{"compound": "CsRbNaAlH6", "space_group": "F-43m", "method": "r2SCANh", "remark": "doubtful: it includes the strain energy of another functional's geometry", "excess enthalpy over a mechanical mixture of Fm-3m Rb2NaAlH6 and Fm-3m Cs2NaAlH6 [meV/atom]": 4.554}